Computed values

At the HISS level, the H interstitial at Si₃N₄/polar GaN interfaces (a-Si₃N₄/GaN(0001) (Ga face) interface 1, 1.0 Å into the a-Si₃N₄, 1 N bonded at q = +1, 1 Si bonded at q = -1) (remark: one site in one model; one charge is only metastable; the defect moves or rebonds away from this site; the same calculation in HSE06 missed its lab check) shows a Fermi level position above the GaN VBM where the stable charge state changes between +1 and 0 of 5.00 eV.